DFT results

crystal & symmetry & functional & remark & result \\
\hline
perovskite GaYO3 & - & r²SCAN & - & directionally averaged hole effective mass (harmonic mean) 1.214 mₑ \\
Ag2BaSiS2Te2 & C2, monoclinic & WC & - & directionally averaged hole effective mass (harmonic mean) 0.448 mₑ \\
CdAg2GeCl6 & R3, rhombohedral & WC & doubtful & directionally averaged hole effective mass (harmonic mean) 1.727 mₑ \\
SOCl2 & P2_1/m, monoclinic & rVV10 & - & directionally averaged hole effective mass (harmonic mean) 3.563 mₑ; Voigt–Reuss–Hill shear modulus 5.97 GPa; Young's modulus E in the Hill approximation 15.10 GPa; ν_VRH 0.264 \\
CuNa4KO2Se & P4/mmm, tetragonal & PBEsol+U & - & directionally averaged hole effective mass (harmonic mean) 0.960 mₑ \\
CaZn5O6 & P31m & r²SCAN & - & directionally averaged hole effective mass (harmonic mean) 0.866 mₑ \\
LaGaSe2 & R-3m & GGA-PBEsol & - & directionally averaged hole effective mass (harmonic mean) 0.261 mₑ; Voigt–Reuss–Hill shear modulus 21.52 GPa; Young's modulus E in the Hill approximation 54.80 GPa; stiffness matrix element C11 69.56 GPa; stiffness matrix element C12 22.15 GPa \\
Ca2AgBr5 & C2/c, monoclinic & LDA & doubtful & directionally averaged hole effective mass (harmonic mean) 0.929 mₑ \\
Rb2PoI6 & I4/m & GGA-PBEsol & doubtful & directionally averaged hole effective mass (harmonic mean) 1.030 mₑ \\
IrAgCs2Cl6 & Fm-3m, cubic & GGA-PBEsol & doubtful: two programs disagree under PBEsol & directionally averaged hole effective mass (harmonic mean) 2.325 mₑ \\
SrCaO4 & C2 & GGA-PBEsol & - & directionally averaged hole effective mass (harmonic mean) 1.495 mₑ; Voigt–Reuss–Hill shear modulus 39.67 GPa; Young's modulus E in the Hill approximation 103.2 GPa; ν_VRH 0.301; longitudinal sound velocity v_l (polycrystalline) 5.974 km/s \\
Hf3SeS4Te & P1, triclinic & r2SCAN+D3(BJ) & - & directionally averaged hole effective mass (harmonic mean) 0.390 mₑ; highest Γ-point phonon frequency of the simulation cell 317.5 cm⁻¹; mixing enthalpy with respect to R3 Hf3Se5Te and R3 Hf3S5Te -0.003 meV/atom \\
InAgMg2Te4 & I-42m, tetragonal & r2SCAN+D4 & - & directionally averaged hole effective mass (harmonic mean) 0.334 mₑ \\
Zn2NaRbP2 & P4mm, tetragonal & MS1 & doubtful & directionally averaged hole effective mass (harmonic mean) 0.512 mₑ \\
Na2ClI & I-42d, tetragonal & GGA-PBEsol & doubtful & directionally averaged hole effective mass (harmonic mean) 6.352 mₑ \\
AlZnAsS & R3m, rhombohedral & r2SCAN+D3(BJ) & - & directionally averaged hole effective mass (harmonic mean) 0.305 mₑ \\